Simulation summary

Within transition-state theory on rev-vdW-DF2//r2SCAN+rVV10, the reaction SiH3(g) + H* → SiH4(g) (abstraction by a radical) at a surface Si atom at a step's edge on H-terminated Si(001)-(2×1) with nonrebonded SB steps (4.73 nm² slab cell) (remark: r2SCAN+rVV10 missed its lab check on barriers; a barrierless path may exist) is found to have a log10 of the gas-surface reaction rate in s⁻¹ per free site at a reactant gas pressure of 1 Torr and 600 °C of 4.7, a log10 of the gas-surface reaction rate in s⁻¹ per free site at a reactant gas pressure of 1 Torr and 800 °C of 4.6 and a log10 of the gas-surface reaction rate in s⁻¹ per free site at a reactant gas pressure of 1 Torr and 1000 °C of 4.6.

The etch step (*O)2SiF2 + CHF3(g) → (*O)SiF3 + *OCHF2 (CHF3 breaking the Si-O back bond) on α-quartz SiO2(0001) slab terminated with 9.7 fluorine atoms per nm² (periodic slab with a lateral area of 1.44 nm²) was studied in transition-state theory on r2SCAN+rVV10 (remark: this method missed its lab check on barriers), where its log₁₀[r(1 Torr, 25 °C)/s⁻¹] for reaction from the gas phase (r per free site) equals -44.6, its log₁₀[r(1 Torr, 250 °C)/s⁻¹] for reaction from the gas phase (r per free site) equals -25.1, its log₁₀[r(1 Torr, 600 °C)/s⁻¹] for reaction from the gas phase (r per free site) equals -14.6, its log10 of the elementary-step rate constant in s⁻¹ from the adsorbed state at T = 25 °C equals -37.4 and its log10 of the elementary-step rate constant in s⁻¹ from the adsorbed state at T = 250 °C equals -16.7.